- Ag5Pd (space group R32): EAM (force field) (remark: without LO-TO splitting) highest-frequency Γ mode without LO–TO splitting 177 cm^-1
- InGaBi2S2 (space group Cm), +3.38% shear strain between [001] and [010]: rVV10 (remark: without LO-TO splitting) highest-frequency Γ mode without LO–TO splitting 259 cm^-1
- Y2CuZnAs2O2 (space group P-4m2): PBEsol (remark: without LO-TO splitting) highest-frequency Γ mode without LO–TO splitting 530 cm^-1
- HfZn3 (space group Pm-3m): LDA (remark: without LO-TO splitting) highest-frequency Γ mode without LO–TO splitting 201 cm^-1